Within HISS, N on O's site in amorphous In-Ga-Zn oxide (In:Ga:Zn = 1:4:1) (at an O site originally bonded to Ga at 1.82 Å, Ga at 1.83 Å, Zn at 2.02 Å) (remark: a learned potential made the glass; not checked against measurements, and a related check on crystals missed; one site in one model) is found to have an incorporation energy of ½N$_2$ into the O vacancy (initial charge 0, final charge -1, Fermi energy at the CBM, negative if exothermic) of -0.71 eV and an incorporation energy of ½N$_2$ into the O vacancy (initial charge +2, final charge -1, Fermi energy at the CBM, negative if exothermic) of -2.74 eV.

Within scalar-relativistic r2SCAN, the isolated neutral S–Ni diatomic system (zero of energy at infinitely separated atoms, lowest electronic state obtained) (remark: not checked against measurements) is found to have an interaction energy ΔE$_{int}$ at 1.1 Å of 31.93 eV, an interaction energy ΔE$_{int}$ at 1.2 Å of 18.48 eV, an interaction energy ΔE$_{int}$ at 1.3 Å of 9.777 eV, an interaction energy ΔE$_{int}$ at 1.4 Å of 4.107 eV, an interaction energy ΔE$_{int}$ at 1.5 Å of 0.477 eV and an interaction energy ΔE$_{int}$ at 1.6 Å of -1.761 eV.

adsorbed CHC(CF)O on Cu(111) was studied in RPBE//rev-vdW-DF2 (remark: the same calculation in rev-vdW-DF2 missed its lab check), where its energy of formation from CH$_4$(g), H$_2$O(g), HF(g) and H$_2$(g) equals 8.02 eV.

Within scalar-relativistic r2SCAN, the isolated neutral Ti–Co diatomic system (lowest-lying state found, taken as positive with the positive pole at Co) is found to have a dipole moment at a separation of 0.5 Å of 0.58 D, a dipole moment at a separation of 0.6 Å of -1.26 D, a dipole moment at a separation of 0.7 Å of -2.51 D, a dipole moment at a separation of 0.8 Å of -3.04 D, a dipole moment at a separation of 0.9 Å of -3.26 D and a dipole moment at a separation of 1 Å of -3.24 D.

Within ωB97X-D3(BJ), the transition state of the gas-phase reaction Al(CH3)3 + cyclo[NHSiH2NHSiH2] → Al(cyclo[NSiH2NHSiH2])(CH3)2 + CH4 (singlet path; second reactant: a molecular model of a silazane ring of two Si; surface modeled: silicon nitride) is found to have a r(Al–C) for the bond being broken of 2.14 Å, a Mayer bond order for the Al-C bond being cleaved of 0.65, a r(H–N) for the bond being broken of 1.28 Å, a Mayer bond order for the H-N bond being cleaved of 0.39, a r(Al–N) for the bond being formed of 1.93 Å and a Mayer bond order of the incipient Al···N bond of 0.59.

Within r2SCAN+rVV10//rev-vdW-DF2, the reaction Al(N(CH3)2)(CH3)* → Al(CH3)* + N(CH3)2* on W(110) (remark: this method puts whole depositions too far uphill) is found to have a reaction energy for separately adsorbed reactants and products of -0.27 eV.

The magnesium–hydrogen complex ($\mathrm{Mg_{Si}}$–$\mathrm{H_{i}}$) in 4H-silicon carbide (4H, q = -1, Cs symmetry) was studied in RPBE at r2SCAN's lattice, where its H-C bond distance at the defect site equals 1.099 Å.

the aqueous cleavage of the B-O bond of B(OH)2-OSi(OH)3 (a cluster model of borosilicate glass) by water (helped by F⁻) (3 added explicit waters, c(etchant) = 1 mol/L, along the associative path) was studied in ωB97M-V/C-PCM//B3LYP-D4 (remark: this method missed its lab check), where its relative Gibbs energy of the post-reaction complex (25 °C, separated reactants as zero) equals -0.7 kJ mol⁻¹.

Within HSE06 ΔSCF on r2SCAN+rVV10 geometries, an N atom (bonded to 2 C and Zr; accepting an H bond from O; one of 3 alike) of intact adsorbed Zr(NMe2)4 on hydroxyl-terminated α-Al$_2$O$_3$(0001) at a bridging OH coverage of 15.3 nm⁻² (at a coverage of 0.73/nm²) (remark: not checked against measurements) is found to have a N 1s core-electron binding energy shift (ΔCEBE) from N attached to 2 C and one Zr in gaseous Zr(N(CH3)2)4 of -0.91 eV.

An H atom (of a hydroxyl; nearest O at 0.975 and 1.92 Å; its O has Ga at 1.92 Å (which has 4 O), Zn at 2.16 Å (5 O)) at interstitial H (charge +1; as a hydroxyl; nearest metals Ga at 2.3 Å, Zn at 2.4 Å, Zn at 2.6 Å, In at 2.8 Å and In at 2.8 Å) in a-InGaZnO$_4$ was studied in LAK on r2SCAN geometries (remark: such values missed their lab check, which had only other elements; a learned potential made the glass; includes a lasting rearrangement of the glass), where its quadrupolar coupling C_Q(²H) equals 0.266 MHz and its EFG asymmetry parameter η equals 0.01.

Within r2SCAN + Boltzmann transport, P-3m1 Pt2Al3(01-12) under a thin melt-quenched SiO2 layer (layer coverage 40 nm⁻², mean over 2 configurations, surface supercell area 151 Å²) (remark: this method missed its lab check on pure metals; a learned potential made the layer) is found to have a degree of diffuse electron scattering, 1 - p (0 when purely specular) of 0.884, a current-direction-averaged slope of film resistivity versus inverse thickness per surface, thick-film limit of 25.51 μΩ cm nm, a one surface's contribution to (ρ − ρ$_0$)d in a thick film with current along [2-1-10] of 21.05 μΩ cm nm and a one surface's contribution to (ρ − ρ$_0$)d in a thick film with current along [01-1-1] of 29.97 μΩ cm nm.

An O atom (neighbours Zn at 1.98 Å (which has 5 O), Zn at 2.07 Å (4 O), Zn at 2.09 Å (5 O), In at 2.20 Å (5 O); 2.34 Å from the defect) with the most spin in its sphere at an O vacancy holding two H (charge +1; as two H on metals; the missing O was bonded to 3 In; nearest metals In at 2.1 Å, In at 2.1 Å, In at 2.2 Å, Zn at 3.3 Å and Zn at 3.4 Å) in a-In-Zn-O (cation ratio In:Zn = 5:1) was studied in DFT (r2SCAN) (remark: a learned potential made the glass; the structure isn't a minimum in HSE06; this form is never the stable one in HSE06), where its s-like net spin within the atom's PAW radius equals 0.006 electrons and its α minus β p-electron population in the atom's PAW sphere equals 0.213 electrons.